Task: estimate the DFT (PBEsol) result for Ge₃Zr₅ (space group Fmmm, no. 69).
Answer: average DOS within approximately ±0.4 eV of the Fermi level 0.896 states/eV per atom

Task: estimate the DFT (PBEsol) result for Au substituting for Co in Co2AlSi2 (space group P-3m1) (1 in 12).
Answer: average DOS within approximately ±0.4 eV of the Fermi level 0.263 states/eV per atom

Q: What does DFT (LDA) give for a neutral Ir-site vacancy (VIr) (6-fold site) in Ir₃Ni₅Si₈ (space group Cm, no. 8) (32-site supercell)?
A: The average DOS within approximately ±0.4 eV of the Fermi level is 0.255 states/eV per atom.

Q: What does DFT (r2SCAN) give for Sn substituting for Al in Mg3Zn8Al (space group R3m) (1 in 4) (remark: doubtful)?
A: The average DOS within approximately ±0.4 eV of the Fermi level is 0.255 states/eV per atom.

Q: What does DFT (r2SCAN) give for a neutral Ge-site vacancy (VGe) (site 2 of 3) in Cu₃Ge₄La₂Pd (space group P4̄m2, no. 115) (30-site supercell)?
A: The average DOS within approximately ±0.4 eV of the Fermi level is 0.434 states/eV per atom.

Task: estimate the DFT (r2SCAN) result for Ru substituting for Co in CoPd7 (space group C2/m) (1 in 4).
Answer: average DOS within approximately ±0.4 eV of the Fermi level 1.030 states/eV per atom, degree of spin polarisation around E_F -30.72 %, total magnetic moment per cell 19.22 μB and highest spin moment of any atom 2.376 μB

Q: What does r²SCAN+rVV10 give for Sn2SiGe2 (space group Cm)?
A: The average DOS within approximately ±0.4 eV of the Fermi level is 0.061 states/eV per atom.

Q: What does DFT (r2SCAN) give for a neutral Fe-site vacancy (VFe) (site 1 of 4) in Co₅Fe₁₁ (space group P4/mmm, no. 123) (32-site supercell)?
A: The average DOS within approximately ±0.4 eV of the Fermi level is 0.389 states/eV per atom, the degree of spin polarisation around E_F is -33.30 %, the total magnetic moment per cell is 75.03 μB and the highest spin moment of any atom is 3.006 μB.

Q: What does DFT (r2SCAN) give for a neutral H-site vacancy (VH) (9-fold site) in trigonal GdH₃ (24-site supercell)?
A: The average DOS within approximately ±0.4 eV of the Fermi level is 0.041 states/eV per atom, the total magnetic moment per cell is 42.99 μB and the highest spin moment of any atom is 6.860 μB.

Task: estimate the GAM result for a neutral Si-site vacancy (VSi) in ThCr2Si2-type Co₂Si₂Sr (25-site supercell) (remark: doubtful: it relaxed to a cell whose proportions differ from the given one's by over 8%).
Answer: average DOS within approximately ±0.4 eV of the Fermi level 0.711 states/eV per atom

Task: estimate the hybrid DFT (HSE06) result for an As-for-Ge substitution (AsGe) (site 1 of 5) in C₂Ge₅Si₆Sn (space group P1, no. 1) (1/10 substitution).
Answer: average DOS within approximately ±0.4 eV of the Fermi level 0.106 states/eV per atom

Q: What does rVV10 give for BiIn₂Sb (space group P4mm, no. 99)?
A: The average DOS within approximately ±0.4 eV of the Fermi level is 0.403 states/eV per atom.

Task: estimate the DFT (r2SCAN) result for a neutral C-site vacancy (VC) in CMg₂OSc₆ (space group Fm3̄m, no. 225) (40-site supercell) (remark: doubtful: the average over energy may be far from the value at the Fermi level itself, and can even change the other way).
Answer: average DOS within approximately ±0.4 eV of the Fermi level 0.799 states/eV per atom

Q: What does DFT (PBEsol) give for a F-for-N substitution (FN) (site 3 of 3) in C₃N₃NbTi₅ (space group P3m1, no. 156) (1/12 substitution)?
A: The average DOS within approximately ±0.4 eV of the Fermi level is 0.341 states/eV per atom.

Q: What does DFT (LDA) give for Zr4AsSe5 (space group C2/m)?
A: The average DOS within approximately ±0.4 eV of the Fermi level is 0.402 states/eV per atom.

Task: estimate the r²SCAN+D3(BJ) result for Mo₃V₄ (space group R3̄m, no. 166).
Answer: average DOS within approximately ±0.4 eV of the Fermi level 0.914 states/eV per atom

Task: estimate the rev-vdW-DF2 result for Ag₂In (space group Pnma, no. 62).
Answer: average DOS within approximately ±0.4 eV of the Fermi level 0.291 states/eV per atom

Q: What does hybrid DFT (HSE06) give for GaMnRh₂ (space group Fm3̄m, no. 225)?
A: The average DOS within approximately ±0.4 eV of the Fermi level is 0.297 states/eV per atom, the degree of spin polarisation around E_F is 11.62 % and the highest spin moment of any atom is 4.211 μB.

Task: estimate the DFT (LDA) result for Hf₂Pt₃ (space group Fmmm, no. 69).
Answer: average DOS within approximately ±0.4 eV of the Fermi level 0.474 states/eV per atom

Task: estimate the DFT (PBEsol) result for a Sb-for-Si substitution (SbSi) in HfRh₄SiZn₂ (space group P4/mmm, no. 123) (1/4 substitution).
Answer: average DOS within approximately ±0.4 eV of the Fermi level 0.281 states/eV per atom

Task: estimate the N12 result for Co₇Hf₃Ni₂ (space group C2/m, no. 12).
Answer: average DOS within approximately ±0.4 eV of the Fermi level 1.215 states/eV per atom, degree of spin polarisation around E_F -26.78 % and highest spin moment of any atom 0.894 μB

Task: estimate the vdW-DF3-opt2 result for a Zn-for-Ag substitution (ZnAg) in AgAu₆ (space group P4/mmm, no. 123) (1/4 substitution).
Answer: average DOS within approximately ±0.4 eV of the Fermi level 0.262 states/eV per atom

Task: estimate the DFT (PBEsol) result for Y4RuIr (space group C2/c).
Answer: average DOS within approximately ±0.4 eV of the Fermi level 0.819 states/eV per atom

Task: estimate the hybrid DFT (HSE06) result for CaGa₆Pd₄ (space group P6̄m2, no. 187).
Answer: average DOS within approximately ±0.4 eV of the Fermi level 0.287 states/eV per atom